With r2SCAN, we obtain for neutral O in an interstitial position in Zr4HfC5 (C2/m, No. 12) (30-atom cell, from the pure elements) a formation energy of 0.48 eV.

Calculations on the (10-11) Rh2Cr2C surface (R-3m, No. 166) (9.3 Å film) with PBEsol yield a net magnetic moment of 0.13 μB/atom.

With HSE06, we obtain for the (010) InSb2Se surface (P-1, No. 2) (20.9 Å film) a calculated band gap of 1.24 eV.

With HSE06, we obtain for the (110) surface of VNi2Al (Fm-3m) (6.1 Å film) a calculated band gap of 0.00 eV. Experiment gives bulk VNi2Al (Heusler, Fm-3m) a band gap of 0 eV (a metal, no gap).

Calculations on neutral Ga on the P site (next to 2 Al and 2 Ga) in Al3Ga5P2As6 (Pm, No. 6) (32-atom cell) with optPBE-vdW yield a calculated widest gap near the Fermi level of 0.228 eV and a calculated gap between filled and empty levels of 0.000 eV.

With PBEsol, we obtain for a substitutional Li impurity at the Mg site in Bi2Mg2NaRb (P4mm, No. 99) (1 in 8) a substitution energy of 0.19 eV.

Calculations on the (010) Sn2Ge3Se4Te surface (Cm, No. 8) (6.1 Å film) with PET-MAD-S 1.6 (machine-learned potential) yield a surface energy of 0.39 J/m2.

Calculations on rock-salt cadmium monoxide with LDA yield a density of states within about 0.2 eV of the Fermi level of 0.254 states/eV per atom and a mean Fermi velocity of 2.278 10⁵ m/s.